Task: estimate the PBE0@PBE result for the (10-10) surface plane of WZ GaAs (10.5 Å thin film).
Answer: calculated VBM–CBM gap 2.2 eV
In experiments on bulk GaAs (F-43m), the band gap is 1.43 eV (bulk).

Task: estimate the DFT (PBEsol) result for the (10-10) surface of Cd3Hg3S3TeSe2 in P31m (12.8 Å film).
Answer: E_vac − E_VBM 5.5 eV

Task: estimate the PET-OMat-S (machine-learned potential) result for AlGaIn4N6 in P3m1.
Answer: bulk modulus K 133 GPa

Task: estimate the DFT-LDA result for a 2D slab of MoTiS4 in Cm (2 ML).
Answer: N(E) within ~0.2 eV of E_F 0.558 states/eV per atom

Q: What does r2SCAN meta-GGA give for the (010) surface plane of RuZrP in Pnma (3.9 Å thin film)?
A: The calculated VBM–CBM gap is 0.0 eV.
In experiments on bulk RuZrP (C37, Pnma), the band gap is 0 eV (a metal, no gap).

Task: estimate the r2SCAN+rVV10 result for the (010) surface of TiTaNbMo3 in Cmm2 (6.8 Å film).
Answer: N(E) within ~0.2 eV of E_F 1.104 states/eV per atom

Q: What does DFT (PBEsol) give for Ru2TiTa in P4/mmm?
A: The ΔE_f is -0.5 eV atom⁻¹.

Task: estimate the rSCAN result for InBi2SbTe6 in Cm (remark: doubtful: it includes the strain energy of another functional's geometry).
Answer: ΔE_f -0.2 eV atom⁻¹

Q: What does DFT (PBEsol) give for the (100) surface plane of NiPdGe2 in Pmn2_1 (3.5 Å thin film)?
A: The vacuum work function is 4.9 eV.

Task: estimate the DFT (PBE) result for the (010) surface of ZnBi in Pbca (12.2 Å film).
Answer: surface energy per unit area 0.2 J m-2

Q: What does PW91 give for RuB2 in Pmmn?
A: The N(E) within ~0.2 eV of E_F is 0.211 states/eV per atom.

Q: What does r2SCAN+rVV10 give for a neutral Ge vacancy (4-fold site) in Ge3Si3N8 in R-3m (28-atom cell, from the pure elements) (remark: doubtful: it includes the strain energy of another functional's geometry)?
A: The defect formation enthalpy ΔH_f is 8.6 eV.